{"formula": "180° wall with an (110) wall plane in the polar o-phase (Pca2_1) of Hf0.5Zr0.5O2", "case": "with the tetragonal pattern kept and the polar layers shifted by half a cell, cations ordered in planes that alternate along b", "xc": "HSE06 on r²SCAN+rVV10 geometries", "remark": "not checked against measurements; the cell's two walls differ", "wall energy [mJ/m²]": 339.7, "DW motion barrier for a uniform one-step displacement of the whole wall, O confined to its cation tetrahedron [mJ/m²]": 22.4}
{"formula": "clean Ru(0001)", "case": "HfCl4 adsorbed on a full inhibitor layer of 1,3-dimethylimidazol-2-ylidene (bound by IMe → C5H7N2* + ½ H2; 3.8 per nm²), slab cell with a surface area of 1.57 nm²", "xc": "r²SCAN+rVV10", "remark": "not checked against measurements", "adsorption energy for molecular (undissociated) adsorption, negative if favorable [eV]": -0.51}
{"formula": "2D GeSe (monolayer, SnS prototype)", "case": "under +2% biaxial strain, homogeneous polarization switching with fixed lattice constants", "xc": "r²SCAN+rVV10", "remark": "not checked against measurements", "FE switching barrier height [meV per 4-atom cell]": 435.27}
{"formula": "BH3 on Rh(111) with 4.0 preadsorbed Cl atoms per nm²", "case": "lateral cell area: 1.01 nm²", "xc": "rev-vdW-DF2", "remark": "this method missed its lab check on clean surfaces", "adsorption energy (negative values indicate binding) [eV]": -2.39, "change in adsorption energy relative to the clean surface (positive = weaker binding) [eV]": 0.30}
{"formula": "Zn–O scission by HF2⁻(aq) in a cluster model of In, Ga, Zn or Sn oxide such as IGZO or ITO (Zn(OH)(H2O)2–OSn(OH)3)", "case": "3 additional explicit water molecules, 1 M etchant, pathway in which the metal first binds the incoming group", "xc": "ωB97M-V/C-PCM//B3LYP-D4", "remark": "this method missed its lab check; the metal has fewer neighbors than in many solids, so may react far more easily than its film; the metal may hold too few waters; ωB97M-V's barriers on metals are below measured ones; forms with a further bridge, which can be much lower, were left out", "Gibbs free energy of activation ΔG‡ at 25 °C for the greatest climb from the reactants or any previously reached minimum [kJ mol⁻¹]": 38.3, "decadic logarithm of the Eyring–Polanyi rate per bond in s⁻¹ at 25 °C with etchant at 1 mol dm⁻³": 6.1}
{"formula": "the gas-phase dissociation MoO2MeCl → MoO2Me + Cl", "xc": "PBE0-D3(BJ)//ωB97X-D3(BJ)", "remark": "not checked against measurements", "BDE(0 K) [eV]": 4.51}
{"formula": "a-InGaZnO (In:Ga:Zn = 2:1:1)", "case": "O atom (bonded to 2 Ga and 1 Zn; 3.07 Å from the defect) at an O vacancy holding one H (charge -1; as H on metal; the missing O was bonded to 2 In and 1 Ga; nearest metals Ga at 1.5 Å, In at 1.7 Å, In at 2.3 Å, Ga at 3.8 Å and In at 3.9 Å)", "xc": "DFT-r2SCAN", "remark": "not checked against measurements; a learned potential made the glass; metals trap two of the electrons, and in HSE06 such forms are almost never as stable as charge +1; without the cell's charged background, about 0.2 eV higher per unit of positive charge; with the core hole its sign may differ", "initial-state O 1s binding energy relative to the average for oxygen in the defect-free film [eV]": 0.17, "change in the atom's initial-state O 1s binding energy on introducing the defect [eV]": -0.18}
{"formula": "α-cristobalite SiO2(101) with 4.9 Si-H per nm²", "case": "etch step (*O)3SiH + HF(g) + HF(g) → (*O)3SiF + HF(g) + H2(g) (HF replacing H, with a second HF as the proton's relay), 1.63 nm² cell", "xc": "HSE06-D3(BJ)//r²SCAN+rVV10", "remark": "r2SCAN+rVV10 missed its lab check on barriers", "E_act (adsorbed reactants → TS) [eV]": 1.57, "transition-state energy relative to the separated reactants [eV]": 0.91, "transition-state energy relative to the adsorbed products [eV]": 2.55}
{"formula": "CH2CHCHO on Cu(111)", "xc": "rev-vdW-DF2", "vibrational zero-point energy change accompanying adsorption [eV]": 0.02, "q_ads (Bader) [e]": -0.61, "adsorption-induced work function change at a coverage of one adsorbate per 0.9 nm² [eV]": -0.47, "largest harmonic frequency of the adsorbed species [cm^-1]": 3087}
{"formula": "CO adsorbed on single-layer WS2 without a substrate", "case": "not dissociated, surface concentration 0.72E14 cm-2", "xc": "r²SCAN+rVV10", "E_def(surface) [eV]": 0.00, "adsorbate deformation energy [eV]": 0.00, "interaction energy of the deformed adsorbate and surface [eV]": -0.10, "E_ads,nl (nonlocal dispersion part of the adsorption energy) [eV]": -0.08, "change in vibrational zero-point energy (ZPE) due to adsorption [eV]": 0.01, "highest adsorbate harmonic frequency [cm^-1]": 2186}
{"formula": "a-InGaZnO4 (cooling rate 270 K/ps)", "case": "O atom (bonded to 2 In, 1 Ga and 1 Zn; to 1 In, 1 Ga and 1 Zn without the defect; 2.97 Å from the defect) at interstitial H (charge -1; as a hydroxyl; nearest metals Ga at 2.4 Å, In at 2.5 Å, Zn at 2.6 Å, In at 2.7 Å and Zn at 2.7 Å)", "xc": "HSE06 on r²SCAN geometries", "remark": "such values missed their lab check; a learned potential made the glass; it may ionize in a larger cell; metals trap two of the electrons, and in HSE06 such forms are almost never as stable as charge +1; includes a lasting rearrangement of the glass; the sign means little, as η is near 1", "¹⁷O quadrupole coupling constant (C_Q) [MHz]": 4.43}
{"formula": "the gas-phase dissociative electron attachment e⁻ + BH(OH2) → BH⁻ + H2O", "xc": "B2GP-PLYP-D3(BJ)//ωB97X-D3(BJ)", "remark": "not checked against measurements; a structure keeps a stray imaginary mode; the neutral has a lower form", "thermochemical onset at 0 K [eV]": 0.16}
{"formula": "a-HfO2 with OH coverage of 6.7 nm⁻²", "case": "S atom (bonded to H and C, and to Hf of the surface) of intact adsorbed EtSH, areal coverage of 0.84 per square nanometer", "xc": "r²SCAN ΔSCF on r²SCAN+rVV10 geometries", "remark": "not checked against measurements; one small patch, and a learned potential made the glass", "S 2p3/2 core-electron binding energy shift (ΔCEBE) relative to S bonded to H and C in the free ethanethiol molecule [eV]": -0.86, "initial-state part of the S 2p3/2 shift (relative to S bonded to H and C in gaseous EtSH) [eV]": 0.69, "final-state (screening) part of the S 2p3/2 shift (relative to S bonded to H and C in gaseous EtSH) [eV]": -1.55}
{"formula": "gas-phase reaction InMe2(NHEt) → InHMe2 + HN=CHMe", "xc": "PBE0-D3(BJ)", "remark": "not checked against measurements", "reaction enthalpy at 298 K [kJ mol⁻¹]": 113.4, "reaction entropy ΔSr (298 K, 1 bar) [J/(mol K)]": 158}
{"formula": "gas-phase reaction AsCl3 + NH3 → AsCl2(NH2) + HCl", "xc": "ωB97M(2)//PBE0-D3(BJ)", "remark": "not checked against measurements; the barrier from the reactants' complex may be much higher", "ΔH^‡ at 298 K for one step, referenced to isolated reactants [kJ mol⁻¹]": 33.5}
{"formula": "initially bare Si(100), with buckled dimers (p(2×2)), then modified (added Cl: 1.7 per nm²)", "case": "recoil ejection of SiCl from the surface, kick along the outward normal to the group SiCl as a whole, which has 3 Si-Si bonds to the surface and whose Si lies 1.93 Å below the highest atom, 1.18 nm² cell at 0 K", "xc": "RPBE on r²SCAN geometries", "remark": "the same calculation in r2SCAN missed its lab check on differences between elements' cohesive energies", "single-point removal energy of neutral SiCl with no geometry optimization [eV]": 5.16}